## ScMn2CP (#63)
r2SCAN + spin-orbit coupling results
m_orb(Mn) for M ∥ a: 0.005 μB
Mn orbital moment for magnetization along the b axis: 0.015 μB

## α-quartz-type aluminium phosphate, 300 K
r2SCAN meta-GGA results
phononic part of the thermal conductivity for heat flow along the crystallographic a axis: 3.9 W m⁻¹ K⁻¹
LTC along the b-axis: 3.9 W m⁻¹ K⁻¹
κL,c: 8.1 W m⁻¹ K⁻¹

## CaEu(OH)2Cl2 (P3m1)
r2SCAN + spin-orbit coupling results
Eu orbital moment for magnetization along the c axis: -0.030 μB
m_orb(Eu) for M ∥ a: -0.015 μB

## SrCaAu (Pnma), 197Au Mössbauer spectrum
r2SCAN meta-GGA results
quadrupole splitting ΔEQ of Au: -0.83 mm/s
EFG tensor eigenvalue Vzz for Au: -7.67 ×10²¹ V/m²
EFG asymmetry parameter η at the Au site: 0.38

## LaAuO3 (#11)
r2SCAN meta-GGA results
root-mean-square displacement of lanthanum atoms along a at 298 K: 0.071 Å
rms vibrational amplitude of La in the b direction at 298 K: 0.072 Å
rms displacement of La along c at 298 K: 0.081 Å
root-mean-square displacement of gold atoms along a at 298 K: 0.079 Å
rms vibrational amplitude of Au in the b direction at 298 K: 0.069 Å
rms displacement of Au along c at 298 K: 0.068 Å

## Fm-3m HfN(100) on Ia-3 In2O3(100)
r2SCAN+rVV10 results
interface dipole potential: -3.14 eV

## La6IrBr11 (#12), 193Ir Mössbauer effect
r2SCAN+rVV10 results
quadrupole splitting ΔEQ of Ir: 14.80 mm/s
EFG tensor eigenvalue Vzz for Ir: 95.8 ×10²¹ V/m²
EFG asymmetry parameter η at the Ir site: 0.09

## ordered Sn0.5Ge0.5Te (#62), electron transport
r2SCAN + spin-orbit coupling results
remark: The undoped crystal's own electrons and holes change the coefficient by 10 μV/K or more up to 10¹⁸ per cm³ at 300 K, up to 10¹⁹ at 600 K and up to 10²⁰ at 900 K, and the second set's often at heavier doping and lower temperature too. Those values hang on the gap, and on giving electrons and holes the same relaxation time. r2SCAN usually makes a gap too narrow. HSE06 gives these bands a gap of 0.47 eV
highest power factor normalised by the relaxation time at 300 K: 7.6 ×10¹⁰ W/(m K² s)
highest power factor normalised by the relaxation time at 600 K: 26 ×10¹⁰ W/(m K² s)
highest power factor normalised by the relaxation time at 900 K: 49 ×10¹⁰ W/(m K² s)

## Rb6Co3Cl14 (P1)
r2SCAN+U+rVV10 results
electron effective mass for density of states calculations: 8.4 m0
effective conduction band density of states (300 K): 6.2e+20 per cm³
splitting between the lowest CB and the next like-spin CB: 0.36 eV
energy offset to the CBM of the other spin channel: 3.43 eV
hole effective mass: 17 m0
mdh*: 9.1 m0

## KSn(SO4)F (#2)
r2SCAN meta-GGA results
root-mean-square displacement of potassium atoms along a at 298 K: 0.138 Å
rms vibrational amplitude of K in the b direction at 298 K: 0.143 Å
rms displacement of K along c at 298 K: 0.155 Å
root-mean-square displacement of tin atoms along a at 298 K: 0.132 Å
rms vibrational amplitude of Sn in the b direction at 298 K: 0.132 Å
rms displacement of Sn along c at 298 K: 0.121 Å

## Cs3LiTi7O16 (#1), vanadium substitutional on Li, growth conditions giving the lowest defect formation energy
r2SCAN with HSE06 band edges results
remark: further charges may be stable
defect formation energy at the valence band maximum (q = 0): 0.17 eV

## Al2TeS2 (#109)
r2SCAN and r2SCAN+rVV10 results
maximum Pockels coefficient r_max: 0.56 pm/V
maximum electro-optic figure of merit n³r: 6.58 pm/V
maximum n³r/ε with ε along the applied field: 0.89 pm/V

## Hf5Co6Zn (Immm)
r2SCAN + spin-orbit coupling results
magnetocrystalline anisotropy constant: 0.17 MJ/m³
MCA energy: 0.032 meV per magnetic atom

## Yb3Si5 on SiGe(110)
r2SCAN meta-GGA results
interface energy E_int: 0.80 J/m^2

## Mn4As3 (#12)
r2SCAN meta-GGA results
net magnetic moment μ: 0.0 Bohr magnetons per atom

## PuNCl (R-3m)
r2SCAN+rVV10 results
average volume of plutonium atoms by Bader partitioning: 17.2 Å3
average volume of nitrogen atoms by Bader partitioning: 13.0 Å3
average volume of chlorine atoms by Bader partitioning: 28.9 Å3

## HgP2 (#33)
HSE06 + spin-orbit coupling results
S_undoped(900 K): 27 μV K⁻¹

## Y9Mg5Pt4 (#123)
r2SCAN meta-GGA results
EFG tensor eigenvalue Vzz for Pt: -21.1 ×10²¹ V/m²
EFG asymmetry parameter η at the Pt site: 0.05

## CoIr (#59)
r2SCAN meta-GGA results
size of the Ir NMR quadrupolar coupling CQ: 113 MHz
highest nuclear quadrupole resonance frequency of iridium: 64.9 MHz

## HfNi2Pt (#63)
r2SCAN meta-GGA results
EFG tensor eigenvalue Vzz for Pt: 16.3 ×10²¹ V/m²
EFG asymmetry parameter η at the Pt site: 0.63

## Fe5As4 (I4/m)
r2SCAN meta-GGA results
Dsw: 312 meV Å²
exchange stiffness A: 11 pJ/m

## HfTaMnFe (#99)
r2SCAN meta-GGA results
mean spins by Hirshfeld partitioning (Fe): 0.96 μB

## Fr2CuCl5 (I4mm)
r2SCAN+rVV10 shifted to the HSE06 gap results
index of refraction n for 589 nm light: 0.45

## Sc5Mg2Co2Pd (#127)
r2SCAN meta-GGA results
Néel temperature TN: 198 K
energy width of the spin-wave spectrum: 352 meV
max. magnon speed: 52 km s⁻¹